Computed values

Q: What does r²SCAN + T-matrix and Boltzmann transport give for Zr replacing In (Zr_In) in c-In₂O₃ (C2-symmetric In site, charge +1, no free-carrier scattering) (remark: this method missed its lab check on dopants that give free carriers; the defect's scattering is probably a little low)?
A: The threshold defect concentration (10% decrease in lattice thermal conductivity κ_lat, 300 K) is 5.2e+20 cm⁻³.

Task: estimate the PBEsol on HSE06 geometries result for the complex formed by a C interstitial defect and B on a lattice site (Cᵢ–B_Si) in diamond cubic Si in Fd-3m (charge 0, spin 1/2, about C2v symmetry, nucleus: Si with 4 Si at 2.35 to 2.36 Å, 5.41 Å from the atom with the most spin, mean of 4 alike).
Answer: atomic spin population (Voronoi partitioning) 0.011 electrons

Q: What does scalar-relativistic r²SCAN give for an isolated Rb⁰–Te⁰ atom pair (lowest electronic state found, spin-unrestricted)?
A: The ⟨S²⟩ at 0.3 Å is 3.77, the ⟨S²⟩ at 0.35 Å is 3.76, the ⟨S²⟩ at 0.4 Å is 0.75, the ⟨S²⟩ at 0.45 Å is 3.76, the ⟨S²⟩ at 0.5 Å is 15.75 and the ⟨S²⟩ at 0.6 Å is 3.77.

Q: What does rev-vdW-DF2 give for SOCl₂ on NH-terminated TiN(111), with 1 ML NH in the next-layer N sites (coverage 1.08 per nm², reacted: split into SOCl (on Ti) and Cl (on Ti), 1 S-Cl bond opened) (remark: not checked against measurements; an idealized termination; other products may be lower)?
A: The E_ads for reactive adsorption from the gas phase (negative if exothermic) is -1.43 eV.

Q: What does DD-PBE0 give for N on O's site in amorphous InGaZnO4 (at an O site originally bonded to Ga at 1.83 Å, Zn at 1.93 Å, Zn at 1.96 Å) (remark: a learned potential made the glass; not checked against measurements, and a related check on crystals missed; a single hole may be bound too weakly; one site in one model; includes a lasting rearrangement of the glass)?
A: The effective U parameter (correlation energy) is 0.88 eV.

Task: estimate the ωB97X-D3(BJ) result for the transition state of the gas-phase protolysis Ru(C2H5)Cp(CO)2 + HN(CH3)2 → Ru(N(CH3)2)Cp(CO)2 + C2H6 (singlet path).
Answer: absolute value of the imaginary frequency 1476 1/cm, length of the additional Ru-H bond between the two reactants 2.00 Å, Ru-H MBO (additional reactant–reactant bond) 0.15 and total Hirshfeld charge of the reactant 1 fragment 0.00 e

Q: What does DFT (r2SCAN) give for a neutral Ta vacancy (V_Ta) in TaSi₂ in P6₂22 (remark: not checked against measurements)?
A: The E_form vs. elemental bulk Ta is 3.39 eV.

Q: What does ωB97M-V/SMD//B3LYP-D4 with no outer waters give for the aqueous reaction [ZrF₂(OH)₃(H₂O)]⁻ (OC-6, S = 0) → [ZrF₂(OH)₃]⁻ (TBPY-5, S = 0) (balanced by liquid water) (remark: not checked against measurements)?
A: The standard Gibbs free energy change at 25 °C is 5.1 kJ mol⁻¹.

Task: estimate the RPA+rSE@PBEsol//r²SCAN+rVV10 result for acetic acid adsorbed on aminated monoclinic HfO2(001), with 3.8 bridging NH2 and 3.8 bridging OH per nm² (coverage 0.95 per nm², intact) (remark: not checked against measurements; the surface is metastable, as it has a lower form; at best metastable, as a reacted form is lower in r2SCAN+rVV10; a bond of the surface opens).
Answer: E_slab+ads − E_slab − E_ads,free -1.23 eV

Task: estimate the ωB97M-V//ωB97X-D3(BJ) result for the gas-phase dissociation AsH2(OEt)⁺ → AsH(OEt)⁺ + H (remark: not checked against measurements).
Answer: dissociation energy D_0 1.67 eV

Q: What does harmonic transition-state theory on rev-vdW-DF2 give for the dissociation step *Mo(CO)₄ → *Mo(CO)₃ + *CO on the (111) facet of Mo (remark: this method missed its lab check on barriers)?
A: The log10 k_f(200 °C) in s⁻¹ is 12.3, the log10 k_f(300 °C) in s⁻¹ is 12.4, the log10 k_f(400 °C) in s⁻¹ is 12.5 and the log10 of the site-normalized backward rate constant in s⁻¹ at unit coverages, 300 °C is 9.4.

Task: estimate the transition-state theory on HSE06-D3(BJ)//r²SCAN+rVV10 result for the reaction PH3(g) → PH2* + H* (dissociative adsorption; PH2 goes to the Ga atom and H to the As atom) at two bonded surface atoms (bare Ga and bare As) on bare In₀.₅Ga₀.₅As(110) (1.46 nm² cell) (remark: r2SCAN+rVV10 missed its lab check on barriers; one random arrangement of the alloy).
Answer: log10 of the number of barrier crossings per second per free site from the gas at 1 Torr, 400 °C -1.2, log10 of the number of barrier crossings per second per free site from the gas at 1 Torr, 550 °C -0.4, log10 of the number of barrier crossings per second per free site from the gas at 1 Torr, 700 °C 0.1, log k (base 10, s⁻¹) referenced to the adsorbed state, T = 400 °C 2.7, log k (base 10, s⁻¹) referenced to the adsorbed state, T = 550 °C 4.4 and log k (base 10, s⁻¹) referenced to the adsorbed state, T = 700 °C 5.7

Q: What does scalar-relativistic r²SCAN give for an isolated pair of neutral Cl and As atoms (lowest electronic state found, spin-unrestricted)?
A: The twice the total spin projection (2S_z) at 1.1 Å is 2, the twice the total spin projection (2S_z) at 1.2 Å is 2, the twice the total spin projection (2S_z) at 1.3 Å is 2, the twice the total spin projection (2S_z) at 1.4 Å is 2, the twice the total spin projection (2S_z) at 1.5 Å is 2 and the twice the total spin projection (2S_z) at 1.6 Å is 2.

Q: What does DFT (PBEsol) give for indium-doped wurtzite GaN (33.3% of cation sites) ((0001) film at 0% biaxial strain, one quasi-random Ga32In16N48 cell) (remark: not checked against measurements)?
A: The piezoelectrically stiffened longitudinal sound velocity along the c axis is 7.02 km/s.

Q: What does HISS give for an O vacancy with added N near the interface of amorphous Al2O3 on amorphous InGaZnO4 (0.7 Å into the amorphous InGaZnO4 from interface 2) (remark: one site in one model; includes a wider rearrangement of the stack; an unsure charge correction; the same calculation in HSE06 missed its lab check)?
A: The E_t − E_v (+3/+1), a-InGaZnO₄ is 1.75 eV.

Task: estimate the PBEsol + Boltzmann transport with a constant mean free path result for potassium graphite (KC₈) (r2SCAN structure, axes a < b < c) (remark: the same calculation in r2SCAN missed its lab check; so anisotropic that a polycrystal's value can lie far from the mean).
Answer: apparent Hall density at T = 295 K based on the magnitude of the average R_H 1.08 ×10²² cm⁻³ and Hall mobility at 295 K divided by the mean free path in nm 2.96 cm2/V·s